Simulation summary

* bare (0001) surface of θ-TaN ending in an Ta layer, ordered monolayer of the carboxylic acid C19H38O2 (R-COOH → RCOO* + ½ H2, R = octadecyl), areal density 4.48 nm⁻², 1-molecule supercell: rev-vdW-DF2 (remark: this kind of calculation missed its lab check; such changes were mostly too negative; a carboxylate has bent over, and binds through its carbon too) overlayer-induced change in work function ΔW -2.36 eV
* bare anatase TiO2(101), ordered monolayer of the thiol C11H25NS (R-SH → RS* + H*, R = 11-aminoundecyl, H* on a surface anion), 2.58 molecules per nm², 1 per cell: BEEF-vdW on rev-vdW-DF2 geometries (remark: this kind of calculation missed its lab check; such changes were mostly too negative; protons moved, so the layer isn't quite the equation's product) vacuum level shift ΔE_vac on coating, excluding band bending -1.07 eV
* adsorbate-free Ta(110) surface, ordered monolayer of the alkyne C6H10 (R-C≡CH → RCC* + ½ H2, R = butyl), areal density 3.72 nm⁻², 2-molecule supercell: BEEF-vdW on rev-vdW-DF2 geometries (remark: this kind of calculation missed its lab check; such changes were mostly too negative) overlayer-induced change in work function ΔW -0.82 eV
* bare rutile SnO2(110), ordered monolayer of C6H6O (R-OH → RO* + H*, R = phenyl, H* on a surface anion), 4.66 molecules per nm², 2 per cell: optB88-vdW on rev-vdW-DF2 geometries (remark: this kind of calculation missed its lab check; sensitive to the slab's thickness; such changes were mostly too negative; may be far off, as the layer closes the slab's gap) vacuum level shift ΔE_vac on coating, excluding band bending -2.52 eV
* adsorbate-free Ir(111) surface, ordered monolayer of the sulfonic acid C18H38O3S (R-SO3H → RSO3* + ½ H2, R = octadecyl), areal density 4.49 nm⁻², 2-molecule supercell: BEEF-vdW on rev-vdW-DF2 geometries (remark: this kind of calculation missed its lab check; such changes were mostly too negative) overlayer-induced change in work function ΔW -1.79 eV
* bare (110) surface of NiAl, ordered monolayer of the phosphonic acid C6H7O3P (R-PO(OH)2 → RPO3* + H2, R = phenyl), areal density 4.33 nm⁻², 2-molecule supercell: optB88-vdW on rev-vdW-DF2 geometries (remark: this kind of calculation missed its lab check; such changes were mostly too negative; noisy by about 0.05 eV) overlayer-induced change in work function ΔW -2.12 eV
* bare (110) surface of RuAl, ordered monolayer of the sulfonic acid C6H6O3S (R-SO3H → RSO3* + ½ H2, R = phenyl), areal density 3.99 nm⁻², 2-molecule supercell: optB88-vdW on rev-vdW-DF2 geometries (remark: this kind of calculation missed its lab check; r2SCAN+rVV10's magnetism here may be an artefact; such changes were mostly too negative; noisy by about 0.05 eV) overlayer-induced change in work function ΔW -2.44 eV
* bare Ru(0001), ordered monolayer of the alkyne C12H5F17 (R-C≡CH → RCC* + ½ H2, R = 1H,1H,2H,2H-perfluorodecyl), 2.65 molecules per nm², 1 per cell: rev-vdW-DF2 (remark: this kind of calculation missed its lab check; such changes were mostly too negative) overlayer-induced change in work function ΔW 0.41 eV
* adsorbate-free Al(111) surface, ordered monolayer of the phosphonic acid C11H26NO3P (R-PO(OH)2 → RPO3H* + ½ H2, R = 11-aminoundecyl), areal density 4.84 nm⁻², 1-molecule supercell: BEEF-vdW on rev-vdW-DF2 geometries (remark: this kind of calculation missed its lab check; such changes were mostly too negative; a thicker slab binds a little more weakly) overlayer-induced change in work function ΔW -2.13 eV
* bare (100) surface of TiN, ordered monolayer of the alkyne C12H5F17 (R-C≡CH → RCC* + ½ H2, R = 1H,1H,2H,2H-perfluorodecyl), areal density 3.74 nm⁻², 2-molecule supercell: rev-vdW-DF2 (remark: this kind of calculation missed its lab check; such changes were mostly too negative) overlayer-induced change in work function ΔW 2.47 eV
* bare WC(0001), ending in W, ordered monolayer of the amine C18H39N (R-NH2 → RNH2*, R = octadecyl), 4.55 molecules per nm², 1 per cell: BEEF-vdW on rev-vdW-DF2 geometries (remark: this kind of calculation missed its lab check; such changes were mostly too negative) overlayer-induced change in work function ΔW -2.78 eV
* adsorbate-free W(110) surface, ordered monolayer of the thiol C6HF5S (R-SH → RS* + ½ H2, R = pentafluorophenyl), areal density 4.04 nm⁻², 2-molecule supercell: optB88-vdW on rev-vdW-DF2 geometries (remark: this kind of calculation missed its lab check; such changes were mostly too negative; noisy by about 0.05 eV) overlayer-induced change in work function ΔW 0.02 eV
* bare hexagonal La2O3(0001), ordered monolayer of the thiol C8H18S (R-SH → RS* + H*, R = octyl, H* on a surface anion), 4.99 molecules per nm², 2 per cell: rev-vdW-DF2 (remark: this kind of calculation missed its lab check; such changes were mostly too negative; includes a rearrangement of the surface) vacuum level shift ΔE_vac on coating, excluding band bending -0.26 eV
* Si(111), with one OH on each top Si atom, ordered monolayer of the silanetriol C18H40O3Si (O-H* + R-Si(OH)3 → O-Si(OH)2R* + H2O, R = octadecyl), areal density 3.91 nm⁻², 2-molecule supercell: BEEF-vdW on rev-vdW-DF2 geometries (remark: this kind of calculation missed its lab check; such changes were mostly too negative; the silanes aren't cross-linked) vacuum level shift ΔE_vac on coating, excluding band bending 0.14 eV
* bare (10-10) surface of AlN, ordered monolayer of the carboxylic acid C12H24O2 (R-COOH → RCOO* + H*, R = undecyl, H* on a surface anion), areal density 2.59 nm⁻², 2-molecule supercell: rev-vdW-DF2 (remark: this kind of calculation missed its lab check; such changes were mostly too negative) vacuum level shift ΔE_vac on coating, excluding band bending -1.44 eV
* bare (1-102) surface of α-Al2O3, ordered monolayer of the sulfonic acid C6H6O3S (R-SO3H → RSO3* + H*, R = phenyl, H* on a surface anion), areal density 4.11 nm⁻², 2-molecule supercell: optB88-vdW on rev-vdW-DF2 geometries (remark: this kind of calculation missed its lab check; such changes were mostly too negative) vacuum level shift ΔE_vac on coating, excluding band bending -1.91 eV